DFT results

diamond (C), complex of sulfur at a substitutional site and aluminum at a substitutional site, charge 0, spin 1/2, about Cs symmetry, nucleus: C with 3 C at 1.48 to 1.55 Å and 1 S at 1.71 Å, 1.71 Å from the atom with the most spin, mean of 2 alike by PBEsol on HSE06 geometries → isotropic HFCC for ¹³C 131 MHz, anisotropic ¹³C HFC A_aniso (A∥ = A_iso + 2A_aniso) 16.8 MHz, local spin population from Voronoi analysis 0.157 electrons
SiO2(101) (α-cristobalite, 4.9 single silanols/nm²), reaction O-ZnCl* + H2O → O-Zn(OH)* + HCl (co-reactant's ligand exchange; following O-H* + ZnCl2 → O-ZnCl* + HCl; the grafted Zn is bonded to one O and one OH of the surface), 1.63 nm² supercell by r2SCAN+rVV10 → highest occupied level of the slab relative to the vacuum level after the reaction and removal of any gaseous product -7.45 eV, energy of the slab's lowest unoccupied state relative to the vacuum level after reaction and removal of any gas-phase product -1.85 eV, net change over the step in the simulation cell's out-of-plane dipole (positive outwards, initial surface to final surface, any gas-phase product removed) 0.03 e Å
ZnO(0001) (wurtzite, hydroxylated, 5.6 bridging OH/nm²), Cl atom (in AlCl2; bonded to Al) of reacted AlCl3 (split into AlCl2 (on O and Zn) and Cl (on Zn)), at a coverage of 0.92/nm² by r2SCAN on r2SCAN+rVV10 geometries (remark: the slab has an unscreened polarization field; other products may be lower) → ground-state QTAIM charge of Cl -0.82 e, final-state Bader charge of Cl, including the core-hole charge 0.04 e, adsorbate Bader electron gain in the core-hole state (overstates charge transfer) 0.16
fluorinated (-111) facet of m-HfO2 (θ_F = 18.3 nm⁻²), surface Hf atom (bonded to 4 F and 4 O; 2.3 Å below the adsorbate-free surface's top heavy atom) beside intact adsorbed BF3, at a coverage of 0.76/nm² by PBEsol ΔSCF on r2SCAN+rVV10 geometries (remark: its lab check passed, but had no case like this; the surface is metastable, as it has a lower form; a bond of the surface opens; less sure for a transition metal in a compound) → ΔBE(Hf 4f7/2) vs. the substrate peak 1.25 eV
bixbyite In2O3, complex of a gallium-for-indium substitution and an aluminum-for-indium substitution, charge +1, spin 1/2, on the In site with 6 O at a mean 2.18 Å and the In site with 6 O at a mean 2.19 Å, about C1 symmetry, nucleus: In with 6 O at 2.09 to 2.36 Å, 4.77 Å from the atom with the most spin by r2SCAN on HSE06 geometries (remark: the isotropic part lacks core polarization) → ¹¹⁵In isotropic hyperfine constant -59.3 MHz, anisotropic ¹¹⁵In hyperfine interaction constant b (A∥ = a + 2b) 2.22 MHz
osmium adatom on iridium (100) by GGA-PBEsol (remark: the same calculation in r2SCAN+rVV10 missed its lab check on metal adatoms) → atomic adsorption energy with respect to the isolated atom (negative means binding) -7.850 eV
SiH3 adsorbed on F-precovered Rh(111) with 11.9 F atoms per nm², surface cell area 1.01 nm² by rev-vdW-DF2 (remark: this method missed its lab check on clean surfaces; an adsorbed state may be short-lived) → ΔE_form (ref. SiH4(g) and H2(g)) -0.44 eV
Si, complex of the silicon self-interstitial and bismuth at a substitutional site, total magnetic moment 0 μB for q = +3 and 1 μB for q = +2 by HISS (remark: one charge is never the lowest (negative U); the pair isn't bound at some charges; such values missed their lab check) → photon energy of vertical emission on electron capture at charge +3, if radiative 0.71 eV, vertical photoionization energy for electron emission from charge state +2 1.34 eV, vertical PL energy, valence band hole captured by the defect at q = +2 0.08 eV, vertical optical ionization energy, hole to the valence band, initial charge state +3 0.70 eV
corundum (Al2O3), interstitial tantalum atom, total magnetic moment 2 μB for q = -1 and 1 μB for q = -2, metastable configuration at q = -2 by r²SCAN (remark: one charge is never the lowest (negative U); the spin is unsure; such values missed their lab check) → lattice relaxation energy in charge state -1, starting from the relaxed structure of charge state -2 1.13 eV, Huang–Rhys S of the final charge state -1 after a vertical transition at the geometry of charge state -2 20, effective phonon energy ħΩ in charge state -1, along the -1/-2 configuration coordinate 45 meV, lattice relaxation energy in charge state -2, starting from the relaxed structure of charge state -1 1.11 eV, Huang–Rhys S of the final charge state -2 after a vertical transition at the geometry of charge state -1 19, effective phonon energy ħΩ in charge state -2, along the -1/-2 configuration coordinate 46 meV
clean (110) surface of tantalum, surface Ta atom (bonded to 10 Ta, and to 2 Cl and W of the adsorbate; 0.1 Å above the adsorbate-free surface's top heavy atom) beside the adsorbed product of the step WCl4* → WCl3* + Cl* (earlier: WCl5 dissociates at its bond to Cl), at a coverage of 0.81/nm² by PBEsol ΔSCF on r2SCAN+rVV10 geometries (remark: its lab check passed, but had no case like this; the product may have lower forms) → E_B(Ta 4f7/2) (E_F = 0, calibrated to one experimental line) 22.34 eV, ΔBE(Ta 4f7/2) vs. the substrate peak 0.78 eV
monoclinic (P21/c) Hf0.25Zr0.75O2 with Ca on 6.25% of the cation sites and compensating vacancies on 3.12% of the O sites, stress-free, one quasi-random Zr23Hf7Ca2O62 cell by r²SCAN (remark: not checked against measurements) → energy above the polar orthorhombic phase (Pca2_1) -40.7 meV per formula unit
amorphous mixed oxide of indium, gallium and zinc in the atomic proportions 1:4:1, O atom (bonded to 1 In and 2 Ga; 2.94 Å from the defect) at interstitial H (charge -1; as a hydroxyl; nearest metals Ga at 2.5 Å, Ga at 2.7 Å, In at 2.7 Å, In at 2.7 Å and Zn at 2.8 Å) by r²SCAN (remark: such values missed their lab check; a learned potential made the glass; metals trap two of the electrons, and in HSE06 such forms are almost never as stable as charge +1; includes a lasting rearrangement of the glass) → nuclear quadrupole coupling constant C_Q of ¹⁷O 4.26 MHz, η (EFG) 0.49